First-principles data

At the r2SCAN+U+rVV10 level, MnV2F12 (R-3) shows a barrier to sliding of 1.46 meV/Å² and a barrier to sliding, at the harder gap if there are two of 1.46 meV/Å².
According to r2SCAN+rVV10, KZr₂SbTe₂ (P3̄m1) has an energy of formation of -1.0 eV per atom.
At the r2SCAN+rVV10 level, RhCuCd₂Sb₂ (I4̄2d) shows a density of 8.53 g/cm³, a cohesive energy of 3.19 eV/atom and a states at Fermi level of 0.365 per eV per atom.
At the band alignment (HSE06, as a correction to r2SCAN+rVV10) level, an AlSi₇C₇N(010) slab (Pmn2₁) (remark: from the mean of two faces 0.3 eV apart; about 0.3 eV less on a face of like energy) shows a margin for making oxygen at pH 7 by HSE06 of 0.77 eV and a limiting margin for splitting neutral water by HSE06 at the most stable face of 0.77 eV.
At the r2SCAN level, Li₆Zn₃N₄ (P3̄m1) shows a shear modulus of 64 GPa and a Young's modulus of 158 GPa.
According to r2SCAN, RuPt2 (P-3m1) has a density of 18.51 g/cm³, a cohesive energy of 5.86 eV/atom and a states at Fermi level of 1.264 per eV per atom.
At the r2SCAN level, Mg₃Pt₆Ga₂Bi (I4/mmm) shows a volume of 17 Å³ per atom.
According to DD-r2SCANH with spin-orbit coupling, scheelite-type hafnium silicate has an excess of the least direct gap over the band gap by DD-r2SCANH of 0.15 eV.